Simulation summary

compound, theory, remark, migration barrier of the interstitial C (along [1-10]) [eV], migration barrier of the interstitial C (along [11-4]) [eV]
C transport along the Σ9 (221) symmetric [11̄0]-tilt grain boundary in face-centered cubic Cu, r2SCAN, this method missed its lab check, 0.37, 1.19